W2Fe3Al2 (space group R3m), Co substituting for Fe (site 3 of 3), 1 in 12 / r²SCAN (remark: doubtful) / lattice constant a: 4.057 Å / c: 19.68 Å / doped-site bond distance d_avg, averaged over the 14 nearest neighbours: 2.658 Å / lattice volume change on a per-atom basis: 0.528 %